{"compound": "rearranged form of amorphous SiO2 with free OH, then modified (added HF: 5.5 per nm²)", "system": "recoil ejection of H from the surface, kick along the outward normal to the H atom and not to its ligands, which has 1 H-F bond to the surface or its ligands and lies 2.42 Å below the highest atom, 1.45 nm² cell at 0 K, one trajectory after a recoil of 6.378 eV, the departing fragment being the kicked atoms with any ligands that hung on them, less any that have broken away", "method": "r²SCAN molecular dynamics", "remark": "a learned potential made the glass", "maximum decelerating force on the outgoing fragment [eV/Å]": 1.50, "rise of the departing fragment at the peak restoring force [angstrom]": 0.08}
{"compound": "monoclinic HfO2", "space_group": "P21/c", "system": "Se on O's site, threefold O site, neutral, Se relaxed off the site", "method": "DFT (r2SCAN)", "closest Se···O contact distance among O atoms adjacent to Se or to its site before relaxation [angstrom]": 2.67, "Se–O stretching force constant for the nearest O among the neighbors of Se and of its initial site [eV/Å²]": 4.3, "d(Se–O) for the 2nd closest O neighboring Se or its starting site [angstrom]": 2.75, "k_stretch(Se–O) for the 2nd nearest O neighbouring Se or its starting site [eV/Å²]": 4.1, "Se–O distance for the 3rd nearest O atom among the neighbors of Se and of its initial site [angstrom]": 2.92, "Se–O stretching force constant for the 3rd nearest O among the neighbors of Se and of its initial site [eV/Å²]": 2.6}
{"compound": "α-Al2O3", "space_group": "R-3c", "system": "C on Al's site next to La on Al's site, charge -2, spin 1/2, about C1 symmetry, nucleus: O with 1 C at 1.43 Å and 3 Al at 1.89 to 2.07 Å, 1.43 Å from the atom with the most spin", "method": "hybrid DFT (HSE06)", "isotropic ¹⁷O HFCC [MHz]": -12.8, "¹⁷O anisotropic HFCC A_aniso (A∥ = A_iso + 2A_aniso) [MHz]": -9.90, "nuclear quadrupole coupling constant of ¹⁷O [MHz]": -6.31, "electric field gradient asymmetry parameter": 0.54, "site spin magnetisation (Voronoi-cell integration) [electrons]": 0.055, "s contribution to the site's PAW-sphere spin magnetisation [electrons]": 0.001}
{"compound": "MoBr4* → MoBr3* + Br* on Mo(110) precovered with 7.1 CH3/nm²", "system": "slab cell with a surface area of 1.12 nm²", "method": "optB88-vdW//rev-vdW-DF2", "remark": "the same calculation in rev-vdW-DF2 missed its lab check on clean surfaces' barriers; the clean surface's value is doubtful", "transition-state energy relative to that on the clean surface, both referenced to the gas phase [eV]": 5.22}